DFT results

anti-Th3P4-type Gd$_{4}$Sb$_{3}$, Sr on the Gd site (SrGd), 1-in-16 replacement | DFT (r2SCAN) | density of states within about 0.4 eV of the Fermi level: 0.389 states/eV per atom | spin polarisation near the Fermi level: 59.43 % | net spin moment of the cell: 116 μB | largest spin moment on one atom: 7.065 μB
Zr$_{2}$ScBa$_{3}$O$_{9}$ (P$\bar{3}$m1), Ca on the Ba site (CaBa) (site 2 of 2), 1-in-6 replacement | r²SCAN+SOC | density of states within about 0.4 eV of the Fermi level: 0.666 states/eV per atom
Ni$_{5}$Pt$_{4}$Fe$_{4}$ (P$\bar{1}$), Co on the Ni site (CoNi) (next to 4 Fe and 8 Ni), 1-in-10 replacement | DFT-PBEsol | density of states within about 0.4 eV of the Fermi level: 0.906 states/eV per atom | spin polarisation near the Fermi level: -44.31 % | net spin moment of the cell: 33.47 μB | largest spin moment on one atom: 2.926 μB
La4IrPdTe2 (P2/m), neutral Ir vacancy, 32-atom cell | DFT-PBEsol | density of states within about 0.4 eV of the Fermi level: 0.714 states/eV per atom
RhNb (P4/mmm), Mn on the Nb site (MnNb), 1-in-16 replacement | hybrid DFT (HSE06) | density of states within about 0.4 eV of the Fermi level: 0.550 states/eV per atom
BaRh2Sb (R-3m), Pb substituting for Sb, 1 in 8 | hybrid DFT (HSE06) | density of states within about 0.4 eV of the Fermi level: 0.258 states/eV per atom
Al (P31m) | mBEEF (remark: doubtful) | density of states within about 0.4 eV of the Fermi level: 0.445 states/eV per atom
TiW$_{2}$HfSi$_{4}$ (Pm), Ga on the Si site (GaSi) (site 1 of 4), 1-in-16 replacement | BEEF-vdW | density of states within about 0.4 eV of the Fermi level: 0.508 states/eV per atom
Co$_{5}$Ir$_{2}$ (R$\bar{3}$m) | DFT-PBEsol | density of states within about 0.4 eV of the Fermi level: 1.290 states/eV per atom | spin polarisation near the Fermi level: -29.85 % | largest spin moment on one atom: 1.756 μB
Chevrel-phase Mo$_{6}$NaSe$_{8}$ | MS-B86bl | density of states within about 0.4 eV of the Fermi level: 0.490 states/eV per atom
Ag5Al4 (I4/mmm) | WC | density of states within about 0.4 eV of the Fermi level: 0.268 states/eV per atom
MoHf$_{2}$N$_{3}$ (P$\bar{6}$m2), neutral native N interstitial (N$_{i}$), 48 atoms per supercell | r²SCAN+D3(BJ) | density of states within about 0.4 eV of the Fermi level: 0.349 states/eV per atom
AlGa$_{2}$N$_{2}$As (P3m1), Zn on the Al site (ZnAl) (3-fold site), 1-in-6 replacement | hybrid DFT (HSE06) | density of states within about 0.4 eV of the Fermi level: 0.061 states/eV per atom
Ta$_{2}$HfK$_{3}$O$_{9}$ (P$\bar{3}$m1), W on the Ta site (WTa), 1-in-6 replacement | DFT-PBEsol | density of states within about 0.4 eV of the Fermi level: 0.361 states/eV per atom
B2 AlPd (Pm$\bar{3}$m) | optB88-vdW | density of states within about 0.4 eV of the Fermi level: 0.307 states/eV per atom
Zn$_{2}$La$_{5}$Te (I4/mcm), neutral Zn antisite on the Te site (ZnTe), 32 atoms per supercell | HISS | density of states within about 0.4 eV of the Fermi level: 0.756 states/eV per atom